Simulation summary

Compound & Space group & Case & Theory & Remark & Result \\
\hline
tetragonal HfGeO$_4$ & P$\bar{4}$m2, No. 115 & - & r2SCAN & doubtful: it includes the strain energy of another functional's geometry & heat of formation -2.60 eV per atom \\
alpha-CdSO4 & Pmn21 & - & HSE06@PBE & - & calculated energy gap 5.19 eV \\
trigonal Ni$_6$SrB$_4$ & P$\bar{3}$m1, No. 164 & - & PBE & - & largest local magnetic moment (spin contribution) 0.000 Bohr magnetons \\
LiOsCa2O6 & Fm-3m & - & r2SCAN+SOC & - & density of electronic states g(E) within roughly 0.2 eV on either side of the Fermi level 0.442 states/eV per atom \\
trigonal Al$_2$LuYO$_6$ & P$\bar{3}$m1, No. 164 & +1.6% biaxial strain in the (0001) plane & MACE-MPA-0+D3(BJ) (machine-learned potential) & - & elastic strain energy 3.789 meV per atom; average in-plane normal stress (+ tensile, − compressive) 3.252 GPa \\
PbCr2SiO6 & P4mm & on the lattice of PbCr2GeO6 & LDA & - & density of electronic states g(E) within roughly 0.2 eV on either side of the Fermi level 0.387 states/eV per atom; near-E$_F$ spin polarization 98.73 %; largest local magnetic moment (spin contribution) 2.110 Bohr magnetons \\
AuAlSe2 & - & sheet, +0.75% biaxial strain in its plane & rSCAN & doubtful & electron affinity χ 4.72 eV \\
tetragonal NbZr$_2$HfO$_8$ & P$\bar{4}$m2, No. 115 & - & PBEsol & - & average volume per atom 10.8 Å³/atom \\